First-principles data

LDA gives In5N2Sb3 (Imm2) a formation energy per atom of 0.00 eV atom⁻¹.